Calculated properties

- W (tungsten) (Im-3m), solute Y atoms: PBEsol on r²SCAN geometries (remark: the same calculation in r2SCAN missed its lab check on differences between solutes) equilibrium activation energy for diffusion by the vacancy mechanism, relative to its most stable site 4.86 eV
- amorphous SiO₂ with a surface OH density of 4.1 nm⁻², band of the bend of OH bonded to Si (mixed with the Si-O stretch of OH bonded to Si; the lower in wavenumber of 2 such; 2 modes per cell) at the reacting site after the step O-H* + SiMe3Cl → O-SiMe3* + HCl, lateral cell size 1.5 nm²: rev-vdW-DF2 (remark: such values missed their lab check in r2SCAN+rVV10; one small patch, and a learned potential made the glass; the product may have lower forms) mean harmonic wavenumber weighted by IR intensity 896 1/cm
- Si–N bond cleavage by aqueous HF₂⁻ in the silicon nitride cluster model SiF₃-NHSi(NH₂)₃, 3 additional explicit water molecules, 1 M etchant, associative pathway, not the lowest path found: ωB97M-V/C-PCM//B3LYP-D4 (remark: this method missed its lab check; ωB97M-V's Si-N barriers are far below those from measured etch rates) largest free energy barrier at 25 °C measured from the reactants or any preceding minimum 65.4 kJ/mol
- 4H-silicon carbide (P6₃mc), substitutional sulfur on the carbon site adjacent to substitutional arsenic on the silicon site, most stable geometry for each charge state: HSE06 (remark: not checked against measurements) lowest eigenvalue of the elastic dipole tensor in charge state +1, with the Fermi level at the VBM (positive for lattice expansion) 20.4 eV, P_2 (principal elastic dipole components ordered P_1 ≤ P_2 ≤ P_3, positive = expansive), q = +1, E_F = E_VBM 20.4 eV, largest principal elastic dipole component, q = +1, Fermi level referenced to and set at the VBM (positive sign for lattice dilation) 22.0 eV